First-principles data

compound	symmetry	case	theory	remark	ionization potential [eV]
Zn3SSeTe	Imm2	(100) surface, 8.1 Å film	r²SCAN+D3(BJ)	-	5.54
rhombohedral calcium diiodide (CaI2)	No. 166	isolated sheet, 4 layers	HSE06+D3	-	7.32
orthorhombic KH2N	No. 18	(010) facet, 10.5 Å film	PBEsol+D3(BJ)	-	3.05
LiCN4H2O	-	B_C center in a sheet, 1 in 4	DFT-PBEsol	doubtful	5.12
rhombohedral potassium zinc antimonide (K4ZnSb2)	No. 166	(11-20) facet, 8.9 Å film	DFT (r2SCAN)	-	3.09
cubic cadmium polonide (CdPo)	No. 216	(110) facet, 9.5 Å film	DFT (r2SCAN)	-	5.11
rhombohedral strontium bismuth oxide (SrBi2O4)	No. 166	isolated sheet, 2 layers	rVV10	-	4.60
monoclinic lead cadmium sulfide (Pb5CdS6)	No. 12	(010) facet, 18.5 Å film	BEEF-vdW	-	4.72
monoclinic Ga3PAs2	No. 5	(100) facet, 17.8 Å film	DFT (r2SCAN)	-	5.24
RbEuS2	R-3m	(11-20) surface, 4.1 Å film	DFT (r2SCAN)	-	4.77
double perovskite strontium yttrium tantalate	-	(010) facet, 8.8 Å film	DFT (LDA)	-	5.58
monoclinic YClBr2	No. 12	isolated sheet, 5 layers	HSE06+D3(BJ)	-	8.24
calcium magnesium antimonide (CaMgSb2)	-	(100)-oriented film, about 9 Å thick ({100} on the underlying tetragonal axes), with Cd for the outermost Mg	optPBE-vdW	-	4.11
monoclinic CdSnAsSb	No. 9	(010) facet, 9.0 Å film	DFT-PBEsol	-	4.80
Rb3Cd2Cl7	I4/mmm	(001) surface, 13.1 Å film	r²SCAN+D4	-	6.31
rhombohedral InSbSnS	No. 160	(11-20) facet, 7.1 Å film	DFT-PBEsol	-	4.61